## triclinic Sr6YMn(BO3)6 (space group P-1)
r2SCAN+U results
shear modulus: 46 GPa
Young's modulus: 118 GPa

## CoGeSi (space group F-43m)
r2SCAN meta-GGA results
shear modulus: 58 GPa
Young's modulus: 156 GPa

## orthorhombic Nd5CoTe2 (space group Pbam)
r2SCAN meta-GGA results
shear modulus: 26 GPa
Young's modulus: 67 GPa

## tetragonal Cu4HfTe4 (space group I-42m)
r2SCAN meta-GGA results
shear modulus: 29 GPa
Young's modulus: 74 GPa

## orthorhombic Ho5Tl2Sb2 (space group Cmce)
DFT (PBEsol) results
shear modulus: 30 GPa
Young's modulus: 79 GPa

## trigonal Sn4Se4Br (space group P-3m1)
r2SCAN+rVV10 results
shear modulus: 14 GPa
Young's modulus: 37 GPa

## monoclinic Mg5VO6 (space group C2/m)
r2SCAN meta-GGA results
shear modulus: 129 GPa
Young's modulus: 308 GPa

## B3 BeS
r2SCAN meta-GGA results
shear modulus: 70 GPa
Young's modulus: 170 GPa

## orthorhombic FeSO4 (space group Pnma)
r2SCAN+U results
shear modulus: 40 GPa
Young's modulus: 102 GPa

## orthorhombic LaYPd4 (space group Cmcm)
r2SCAN meta-GGA results
shear modulus: 37 GPa
Young's modulus: 99 GPa

## orthorhombic Li2SiS3 (space group Cmc21)
r2SCAN meta-GGA results
shear modulus: 19 GPa
Young's modulus: 49 GPa

## Heusler ScCo2Sn
r2SCAN meta-GGA results
shear modulus: 88 GPa
Young's modulus: 213 GPa

## monoclinic Zr5O2N5 (space group C2/m)
r2SCAN meta-GGA results
shear modulus: 128 GPa
Young's modulus: 326 GPa

## HgGaSbTe (space group R3m)
r2SCAN meta-GGA results
shear modulus: 22 GPa
Young's modulus: 58 GPa

## tetragonal GdSeF (space group P4/nmm)
r2SCAN meta-GGA results
shear modulus: 51 GPa
Young's modulus: 130 GPa

## trigonal DyFe2Al (space group P-3m1)
r2SCAN meta-GGA results
shear modulus: 58 GPa
Young's modulus: 145 GPa

## monoclinic ZrVO4 (space group P2/c)
r2SCAN meta-GGA results
shear modulus: 99 GPa
Young's modulus: 260 GPa

## La4MnOS6 (space group P63mc)
r2SCAN meta-GGA results
shear modulus: 30 GPa
Young's modulus: 79 GPa

## tetragonal ZrTe4 (space group P4/mcc)
r2SCAN meta-GGA results
shear modulus: 23 GPa
Young's modulus: 54 GPa

## cubic antiperovskite Mg3SbN
r2SCAN+rVV10 results
shear modulus: 70 GPa
Young's modulus: 166 GPa

## orthorhombic Ag2FeGeS4 (space group Pmn21)
r2SCAN meta-GGA results
shear modulus: 18 GPa
Young's modulus: 50 GPa

## SmInS3 (space group Pmc21)
r2SCAN meta-GGA results
shear modulus: 32 GPa
Young's modulus: 83 GPa

## orthorhombic Ti2BN (space group Cmcm)
r2SCAN meta-GGA results
shear modulus: 164 GPa
Young's modulus: 401 GPa

## trigonal BaIn2Ge2 (space group P-3m1)
DFT (PBEsol) results
shear modulus: 24 GPa
Young's modulus: 62 GPa